compound, case, functional, remark, result
gaseous Ir(Me-amd)(C2H4)2⁺, "doublet, cation of: (N,N'-dimethylacetamidinato)bis(ethylene)iridium", ωB97X-D3(BJ), -, "net atomic charge of iridium in the Hirshfeld scheme 0.39 e; Hirshfeld charge on the N,N'-dimethylacetamidinato ligand 0.31 e; Hirshfeld charge on each ethylene ligand 0.15 e; Hirshfeld spin on Ir 0.73; Hirshfeld spin population on the N,N'-dimethylacetamidinato ligand 0.24; Hirshfeld spin population on each ethylene ligand 0.02"
the reaction CHCCHCCH* → CHCCH* + CHC* on Al-terminated RuAl(100), -, r2SCAN+rVV10//rev-vdW-DF2, the same calculation in rev-vdW-DF2 missed its lab check; no saddle was found on the path, energy of the highest point on the proposed path relative to the adsorbed reactant 1.66 eV
"freestanding HfO2 membrane with (100) faces and 8 cation layers, derived from the tetragonal P42/nmc polymorph", "indices for (a, b, c) = (3.6, 3.6, 5.2) Å, 1 H2O(ads) per 37 Å² on each side", r2SCAN on r2SCAN+rVV10 geometries, not checked against measurements; it may have no barrier to the lower form; sensitive to the arrangement of H; only metastable, absolute value of the vacuum-level discontinuity across the film 1.11 eV
Ca-doped antipolar orthorhombic Pbca Hf0.5Zr0.5O2 with 3.12% Ca on the cation sites and 1.56% charge-compensating O vacancies on the O sites, "epitaxially strained to the (111) plane of the polar phase at -1% biaxial strain, in its own lowest-energy orientation, single Zr16Hf15CaO63 SQS", DFT (PBEsol), not checked against measurements, theoretical band-gap energy (counting any defect levels) 3.8 eV